{"formula": "rhombohedral Zr2V3Ru", "sg": "R-3m", "xc": "DFT-r2SCAN", "orbital-resolved DOS at EF for Zr 4d (eV⁻¹ per Zr atom)": 0.68, "orbital-resolved DOS at EF for V 3d (eV⁻¹ per V atom)": 0.96, "orbital-resolved DOS at EF for Ru 4d (eV⁻¹ per Ru atom)": 0.18}
{"formula": "La6FeGa2", "sg": "P-62m", "xc": "DFT-r2SCAN", "orbital-resolved DOS at EF for La 5d (eV⁻¹ per La atom)": 0.63, "orbital-resolved DOS at EF for La 4f (eV⁻¹ per La atom)": 0.079, "orbital-resolved DOS at EF for Fe 3d (eV⁻¹ per Fe atom)": 0.49, "orbital-resolved DOS at EF for Ga 4s (eV⁻¹ per Ga atom)": 0.011, "orbital-resolved DOS at EF for Ga 4p (eV⁻¹ per Ga atom)": 0.42}
{"formula": "Sc4ZrIn2", "sg": "P-1", "xc": "DFT-r2SCAN", "orbital-resolved DOS at EF for Sc 3d (eV⁻¹ per Sc atom)": 0.72, "orbital-resolved DOS at EF for Zr 4d (eV⁻¹ per Zr atom)": 0.85, "orbital-resolved DOS at EF for In 5s (eV⁻¹ per In atom)": 0.015, "orbital-resolved DOS at EF for In 5p (eV⁻¹ per In atom)": 0.24}
{"formula": "Sc8Zr", "sg": "Fmm2", "xc": "DFT-r2SCAN", "orbital-resolved DOS at EF for Sc 3d (eV⁻¹ per Sc atom)": 0.76, "orbital-resolved DOS at EF for Zr 4d (eV⁻¹ per Zr atom)": 0.86}
{"formula": "orthorhombic Y2ZnSe", "sg": "Cmcm", "xc": "DFT-r2SCAN", "orbital-resolved DOS at EF for Y 4d (eV⁻¹ per Y atom)": 1.00, "orbital-resolved DOS at EF for Zn 3d (eV⁻¹ per Zn atom)": 0.021, "orbital-resolved DOS at EF for Se 4p (eV⁻¹ per Se atom)": 0.066}
{"formula": "tetragonal Ca2Ir3ZnGa4", "sg": "P-4m2", "xc": "DFT-r2SCAN", "orbital-resolved DOS at EF for Ca 3d (eV⁻¹ per Ca atom)": 0.27, "orbital-resolved DOS at EF for Ir 5d (eV⁻¹ per Ir atom)": 0.52, "orbital-resolved DOS at EF for Zn 3d (eV⁻¹ per Zn atom)": 0.018, "orbital-resolved DOS at EF for Ga 4s (eV⁻¹ per Ga atom)": 0.073, "orbital-resolved DOS at EF for Ga 4p (eV⁻¹ per Ga atom)": 0.40}
{"formula": "tetragonal ScNi4Ga8", "sg": "I4/mmm", "xc": "DFT-r2SCAN", "orbital-resolved DOS at EF for Sc 3d (eV⁻¹ per Sc atom)": 0.74, "orbital-resolved DOS at EF for Ni 3d (eV⁻¹ per Ni atom)": 0.45, "orbital-resolved DOS at EF for Ga 4s (eV⁻¹ per Ga atom)": 0.044, "orbital-resolved DOS at EF for Ga 4p (eV⁻¹ per Ga atom)": 0.16}
{"formula": "La6Bi2AsTe3", "sg": "C2/m", "xc": "r2SCAN+rVV10", "orbital-resolved DOS at EF for La 5d (eV⁻¹ per La atom)": 0.63, "orbital-resolved DOS at EF for La 4f (eV⁻¹ per La atom)": 0.11, "orbital-resolved DOS at EF for Bi 6s (eV⁻¹ per Bi atom)": 0.002, "orbital-resolved DOS at EF for Bi 6p (eV⁻¹ per Bi atom)": 0.086, "orbital-resolved DOS at EF for As 4s (eV⁻¹ per As atom)": 0.001, "orbital-resolved DOS at EF for As 4p (eV⁻¹ per As atom)": 0.042}
{"formula": "tetragonal La2Pt2Sb", "sg": "P4/mbm", "xc": "DFT-r2SCAN", "orbital-resolved DOS at EF for La 5d (eV⁻¹ per La atom)": 0.64, "orbital-resolved DOS at EF for La 4f (eV⁻¹ per La atom)": 0.090, "orbital-resolved DOS at EF for Pt 5d (eV⁻¹ per Pt atom)": 0.21, "orbital-resolved DOS at EF for Sb 5s (eV⁻¹ per Sb atom)": 0.023, "orbital-resolved DOS at EF for Sb 5p (eV⁻¹ per Sb atom)": 0.54}
{"formula": "orthorhombic tantalum ditelluride (TaTe2)", "sg": "Pnma", "xc": "r2SCAN+rVV10", "orbital-resolved DOS at EF for Ta 5d (eV⁻¹ per Ta atom)": 0.78, "orbital-resolved DOS at EF for Te 5s (eV⁻¹ per Te atom)": 0.012, "orbital-resolved DOS at EF for Te 5p (eV⁻¹ per Te atom)": 0.25}
{"formula": "cubic ZrTaCr4", "sg": "F-43m", "xc": "DFT-r2SCAN", "orbital-resolved DOS at EF for Zr 4d (eV⁻¹ per Zr atom)": 0.25, "orbital-resolved DOS at EF for Ta 5d (eV⁻¹ per Ta atom)": 0.28, "orbital-resolved DOS at EF for Cr 3d (eV⁻¹ per Cr atom)": 0.58}
{"formula": "tetragonal CoRh9Pt2", "sg": "P4/mmm", "xc": "DFT-r2SCAN", "orbital-resolved DOS at EF for Co 3d (eV⁻¹ per Co atom)": 0.72, "orbital-resolved DOS at EF for Rh 4d (eV⁻¹ per Rh atom)": 1.22, "orbital-resolved DOS at EF for Pt 5d (eV⁻¹ per Pt atom)": 0.94}